First-principles data

DFT-r2SCAN predicts that the (110) facet of Mg4MnPd5 (space group P4/mmm, #123) (thickness t = 4.3 Å) (remark: not the ground state) has a WF of 4.00 eV.
DFT-PBEsol predicts that the (110) facet of Zr5TiZn4 (space group P4/mmm, #123) (thickness t = 6.9 Å) has a WF of 4.07 eV.
DFT-r2SCAN predicts that the (11-20) facet of Mg5Zn (space group P-6m2, #187) (thickness t = 6.3 Å) has a WF of 3.35 eV.
HISS predicts that a neutral Se vacancy (site 1 of 4) in a sheet of Pt3Se4Te2 (27-atom cell) (remark: doubtful: this k-mesh is coarse for a metal) has a WF of 5.00 eV.
HISS predicts that the (101) surface of NbSiSb (space group P4/nmm) (6.6 Å film) has a WF of 4.83 eV.
DFT-r2SCAN gives the (100) surface of Cr2Rh3Pt4 (space group C2/m) (8.1 Å film) (remark: not the ground state; doubtful) a WF of 4.48 eV.
vdW-DF3-opt1 predicts that the (110) facet of Pt3Au (space group P4/mmm, #123) (thickness t = 3.9 Å) has a WF of 5.93 eV.
HSE03 predicts that the (010) facet of LaRu2B2 (space group Fddd, #70) (thickness t = 4.5 Å) has a WF of 3.50 eV.
DFT-HSE06 predicts that the (110) facet of MgSc4Ag5 (space group P4/mmm, #123) (thickness t = 9.4 Å) has a WF of 3.67 eV.
vdW-DF2 predicts that the (10-10) surface of Ag3ZnAl6 (space group P-3m1) (10.2 Å film) has a WF of 4.09 eV.
DFT-PBEsol gives the (10-10) surface of Sr2Pt3Zn6 (space group P-62m) (13.3 Å film) a WF of 3.38 eV.
DFT-r2SCAN predicts that the (001) surface of ZrCoSi (space group Pnma) (14.1 Å film) has a WF of 3.35 eV.
vdW-DF3-opt2 predicts that the (101) surface of RhNi2Zn3 (space group P4/mmm) (11.0 Å film) has a WF of 4.70 eV.
DFT-PBEsol gives the (010) facet of Ba4Sr3Ca2 (space group C2/m, #12) (thickness t = 10.0 Å) a WF of 2.56 eV.
DFT (LDA) predicts that the (101) facet of TiZn (space group P4/mmm, #123) (thickness t = 13.5 Å) has a WF of 4.57 eV.
DFT-r2SCAN gives the (10-11) facet of Sr2P (space group R-3m, #166) (thickness t = 11.2 Å) a WF of 2.23 eV.
DFT-r2SCAN predicts that the (10-10) facet of Sc3NiGa3Ge2 (space group P-62m, #189) (thickness t = 22.9 Å) has a WF of 3.54 eV.
SCAN+rVV10 predicts that the (100) facet of Nb2Rh (space group I4/mcm, #140) (thickness t = 6.2 Å) has a WF of 3.85 eV.
DFT (LDA) gives the (100) facet of BaCuSn (space group P4/nmm, #129) (thickness t = 11.7 Å) a WF of 2.61 eV.
optB88-vdW predicts that the (100) facet of LaZnRhGe2 (space group I-4m2, #119) (thickness t = 6.2 Å) has a WF of 3.87 eV.
DFT-r2SCAN predicts that the (11-20) facet of HfTi2MoN4 (space group P-3m1, #164) (thickness t = 4.4 Å) has a WF of 3.47 eV.
DFT-PBEsol predicts that the (11-20) facet of Ti4SiC2Sb (space group P-6m2, #187) (thickness t = 4.7 Å) has a WF of 3.80 eV.
DFT-HSE06 gives the (100) facet of RhCo8 (space group I4/mmm, #139) (thickness t = 3.7 Å) a WF of 4.11 eV.
DFT (LDA) gives the (11-20) surface of MgScCu2Ga2 (space group P-3m1) (4.2 Å film) a WF of 4.47 eV.